DFT results

PbSn [P6_3/mmc, #194] by WC -> lowest optical-branch frequency at the BZ center (negative for an imaginary mode) 55.86 1/cm
gallium(II) selenide, 2D form by GGA-PBEsol -> E_vac − E_CBM 4.06 eV
InAlPAs [Pmm2, #25], +1.5% biaxial strain parallel to (001), zero out-of-plane strain by GW (G₀W₀@PBE) -> theoretical minimum direct band gap 1.576 eV
FeCoPdNi [Pmm2, #25] by GGA-PBE -> volume per atom 12.3 Å^3/atom